{"compound": "indium gallium zinc oxide", "space_group": "#160", "system": "substitutional Cr impurity at the Ga site (Cr_Ga), ordered host, defect charge +1, spin moment 2 μB per defect, carrier scattering of phonons omitted, defect density 1E20/cm³, direction-averaged", "method": "PBEsol (partly with r2SCAN force constants) + T-matrix and Boltzmann transport", "remark": "the same calculation in r2SCAN missed its lab check on dopants that give free carriers; the defect's scattering is probably a little low; leaves out scattering by the defect's spin or reorientation; the real, disordered material conducts heat much less well", "phonon thermal conductivity at 300 K with defect-induced force-constant changes but no mass difference [W/m·K]": 22.3}
{"compound": "α-Al2O3", "space_group": "R-3c", "system": "Be on Al's site, charge -1, Be relaxed off the site, no free-carrier scattering, averaged over directions", "method": "HSE06 (partly with r2SCAN force constants) + T-matrix and Boltzmann transport", "remark": "the same calculation in r2SCAN missed its lab check on dopants that give free carriers; the defect's scattering is probably a little low", "phonon thermal conductivity at 300 K and a defect density of 1 × 10¹⁷ cm⁻³ [W/m·K]": 37.3, "300 K lattice thermal conductivity at a defect density of 1E18 cm-3 [W/m·K]": 37.3, "phonon contribution to the thermal conductivity at 300 K with 1 × 10¹⁹ defects per cm³ [W/m·K]": 36.7, "lattice heat conductivity for 1 × 10²⁰ defects per cubic centimetre at 300 K [W/m·K]": 32.7, "lattice thermal conductivity κL (300 K, 1e21 defects/cm³) [W/m·K]": 21.7}
{"compound": "3C-silicon carbide", "system": "carbon monovacancy (V_C), [defect] = 1×10²⁰ cm⁻³, q = +2, ignoring scattering from mobile carriers", "method": "PBEsol (partly with r2SCAN force constants) + T-matrix and Boltzmann transport", "remark": "the same calculation in r2SCAN missed its lab check on dopants that give free carriers; the defect's scattering is probably a little low; may not be converged in the phonon mesh; from a small supercell, whose images affect the defect strongly; a lower structure may have been missed; this charge state may not be the stable one", "lattice thermal conductivity (T = 300 K, boundary mean free path Λb = 20 nm) [W/m·K]": 28.6, "lattice thermal conductivity (T = 300 K, boundary mean free path Λb = 100 nm) [W/m·K]": 59.0, "lattice thermal conductivity (T = 300 K, boundary mean free path Λb = 1000 nm) [W/m·K]": 99.1}
{"compound": "α-gallium oxide", "space_group": "#167", "system": "substitutional As impurity at the Ga site (As_Ga), q = +2, defect density 1×10²⁰ cm⁻³, without phonon-carrier scattering, orientational average", "method": "r2SCAN + T-matrix and Boltzmann transport", "remark": "this method missed its lab check on dopants that give free carriers", "lattice thermal conductivity at 300 K with defect scattering from the mass difference only [W/m·K]": 16.3}